DFT results

Crystal	Symmetry	System	Theory	Remark	Result
monoclinic ZrO2	P21/c	interstitial N, charge 0, spin 1/2, about C1 symmetry, nucleus: Zr with 7 O at 2.05 to 2.35 Å and 1 N at 2.74 Å, 2.74 Å from the atom with the most spin	HSE	this charge is never the stable one; the isotropic part is numerically unsure by about 3 MHz; the isotropic part lacks core polarization	zirconium-91 principal hyperfine coupling (smallest in magnitude) 5.34 MHz; ⁹¹Zr hyperfine interaction tensor eigenvalue of second-largest magnitude 6.83 MHz; ⁹¹Zr principal hyperfine coupling constant of largest magnitude 7.92 MHz
InGaZnO₄	P2/m, monoclinic	silicon-on-gallium substitution complexed with the oxygen vacancy (SiGa–VO), cation-ordered structure, O site coordinated by 1 Ga + 3 In, average distance 2.15 Å, total magnetic moment 1 μB for q = +2 and 0 μB for q = +1, metastable configuration for q = +1	HSE	one charge is never the lowest (negative U); the pair isn't bound at some charges; from an extrapolated curve; such values missed their lab check	Franck–Condon energy E_FC in final charge state +1, from the ground-state geometry of initial charge state +2 0.66 eV; Huang–Rhys S of the final charge state +1 after a vertical transition at the geometry of charge state +2 25
aqueous In-Sb scission with HBr as the etching species (In(OH)₂(H₂O)-SbH₂ cluster for InSb)	-	explicit solvation by 3 extra waters, 1 molar etchant in preassociated form, direct channel, not via an adduct	ωB97M-V/SMD//B3LYP-D4	this method missed its lab check; includes the metal's uptake of water; the metal may hold too few waters	Gibbs free energy of association of the separated reactants into the reactant complex at 25 °C -53.5 kJ/mol; G_rel of the first TS (H transfer) at 25 °C, referenced to the free reactants 72.0 kJ/mol; relative Gibbs free energy of the intermediate at 25 °C (bond not yet cleaved, nothing new on the metal centre apart from water, separated reactants = 0) 31.5 kJ/mol; Gibbs energy of the second transition state relative to the separated reactants (In-Br forms and In-Sb breaks, 25 °C) 50.1 kJ/mol; Gibbs energy ΔG of the post-reactive complex relative to the reactants at infinite separation (25 °C) 1.3 kJ/mol
gaseous GeMe3(StBu)⁻	-	doublet, anion of: (tert-butanethiolato)trimethylgermane	ωB97X-D3(BJ)	the ion is at best metastable	largest ∠C–Ge–S 158 degrees
rhombohedral perovskite LaAlO₃	-	Cᵢ diffusion, path: the lowest for long-range travel within one plane, charge +4	r²SCAN	rough, as the host's stress is far from linear; a rival form or path lies close; depends on the cell's size; not checked against measurements	minimum eigenvalue of ΔP_ij = P_ij(saddle) − ⟨P_ij(ground state)⟩, averaged over orientations, P being the elastic dipole tensor (positive for expansion) -10.4 eV; middle principal value of the elastic dipole difference between the transition state and the orientational average of the ground state, positive for expansion 1.9 eV; largest principal value of the saddle-point elastic dipole tensor relative to the orientationally averaged ground-state dipole tensor (positive for lattice expansion) 23.4 eV
amorphous Al₂O₃ with 7.2 OH/nm²	-	Mo(CO)6 adsorbed on a full inhibitor layer of pivalic acid (bound by tBuCOOH + OH* → C5H9O2* + H2O; 3.6 per nm²), less one molecule per cell,, supercell area of 1.11 nm²	transition-state theory on HSE06-D3(BJ)//r2SCAN+rVV10	not checked against measurements; one patch of a glass that a learned potential made; the slab has a lower form; with estimated vibrations	Arrhenius activation energy E_a,des for desorption of the intact molecule, T = 250 °C 0.47 eV; log10[k_des,mol (s⁻¹)] at 150 °C 10.8; log10[k_des,mol (s⁻¹)] at 250 °C 11.9; log10[k_des,mol (s⁻¹)] at 350 °C 12.6
hexagonal La2O3	P-3m1	vacancy of La, charge -2, spin 1/2, about Cs symmetry, nucleus: La with 7 O at 2.30 to 2.96 Å, 2.86 Å from the atom with the most spin, mean of 2 alike	HSE	this charge is never the stable one; the state is in doubt; the isotropic part lacks core polarization	principal ¹³⁹La hyperfine coupling of smallest magnitude -22.3 MHz; middle eigenvalue of the ¹³⁹La hyperfine interaction tensor (ordered by absolute value) -23.1 MHz; lanthanum-139 principal hyperfine constant A_zz (largest in magnitude) -29.1 MHz
SiGe (space group F-43m) doped with 7.3×10²⁰ cm⁻³ In occupying 3.12% of the Si sublattice	-	ordered alloy, neutral dopants in a periodic supercell, undoped r2SCAN lattice parameters, without SOC	HSE06 on r2SCAN geometries	this method missed its lab check	calculated E_g(charged) − E_g(neutral) for the undoped host with as many holes in jellium -0.006 eV; hole optical effective mass (undoped host, same hole concentration, jellium background) 0.321 m₀; unscreened free-carrier plasma energy of the dopant-free host under p-type jellium doping to the same carrier concentration 1.77 eV
β-Si₃N₄	-	hydrogen interstitial defect complexed with a hydrogen interstitial defect (Hᵢ–Hᵢ), ground-state structure at each charge state q	r²SCAN	the pair may not be bound; not checked against measurements	Ω_rel for q = +2 with E_F at the valence-band maximum 4.7 Å³; defect relaxation volume in charge state +2 at E_F = E_CBM 9.3 Å³; linear strain dependence of the formation energy under in-plane biaxial tension on (001), defect charge +2, Fermi level pinned at the valence band edge -163 meV/%; dE_f/dε (uniaxial stress ∥ [100], tensile ε > 0, q = +2, E_F = E_VBM) -47 meV/%
Ru	P6₃/mmc, hexagonal	pure shear stress on the (10-10) plane in the [-12-10] direction	RPBE	past the first instability in r2SCAN	true (Cauchy) shear stress when sheared by 14% 20.2 GPa; true (Cauchy) shear stress when sheared by 15.8% 21.0 GPa; true (Cauchy) shear stress when sheared by 17.5% 21.2 GPa; true (Cauchy) shear stress when sheared by 19.2% 20.7 GPa; true (Cauchy) shear stress when sheared by 21% 19.3 GPa
the aqueous half-reaction [MoOF5]⁻ + H⁺ + e⁻ ⇌ [MoF5(OH)]⁻	-	-	LC-ωPBE-D3(BJ)/SMD//B3LYP-D4 with no outer waters	the same calculation in ωB97M-V/SMD missed its lab check; the method's mean absolute error on like measurements is 0.44 V	E° vs SHE 0.35 V
a Si dangling bond (backed by one Ge, one O and one Si) with added S near the interface of HfO2/SiO2 on Si0.75Ge0.25(001) strained to Si	-	0.6 Å into the Si0.75Ge0.25 from interface 1, the upper (001) face of Si0.75Ge0.25 against SiO2	r²SCAN	one site in one model; one charge is only metastable; a lower structure may be missing; the passivant also bonds to other atoms; the defect moves or rebonds away from this site; the same calculation in HSE06 missed its lab check	+1/0 trap level above the Si₀.₇₅Ge₀.₂₅ valence band edge -0.02 eV
O at the Σ9 (114)[1-10] symmetric tilt grain boundary in bcc W	-	one solute atom per 0.85 nm²	r²SCAN	only its sign was checked against measurements	Rice-Wang change in cleavage work per impurity atom (negative when embrittling), impurity at its minimum-energy site on either cleaved surface -2.04 eV; ΔW_sep (solute at its lowest-energy fracture-surface site) -0.38 J m⁻²
clean TiN (100) facet	-	reaction Mo(PhEt)2 → Mo(PhEt)* + PhEt* (Mo(PhEt)2 = bis(ethylbenzene)molybdenum) at a full inhibitor layer of acetylacetone (enol) (bound by Hacac → C5H7O2* + ½ H2; 3.4 per nm²), less one molecule per cell,, supercell area of 1.78 nm²	rev-vdW-DF2//r2SCAN+rVV10	not checked against measurements; from a constrained structure, not a true saddle	transition-state energy relative to the separated reactants 5.11 eV; increase in TS energy caused by the inhibitor, relative to the uninhibited surface, each at its best site 4.90 eV
D022 Al3Ti(112) / 7.3 Cl atoms per nm² / D022 Al3Ti(112) junction	-	layers listed bottom to top, parallel close-packed rows, the two electrodes aligned	LAK + Landauer transport	the same calculation in r2SCAN missed its lab check on sharp joins of pure metals; an idealized interface	specific resistance 6.49 fΩ m²; mean reflection coefficient for electrons 77.1 %; areal Landauer conductance 0.1187 ×10¹⁵ S/m²
B substituting for Si at the Σ11 (113)[1-10] symmetric tilt grain boundary in fluorite NiSi2	-	substituting for Si 1.6 Å from the boundary plane, one solute atom per 0.72 nm²	r²SCAN	not checked against measurements	bulk-to-segregation-site energy difference for the solute, substitutional in bulk NiSi₂ as reference (negative = exothermic segregation) 0.35 eV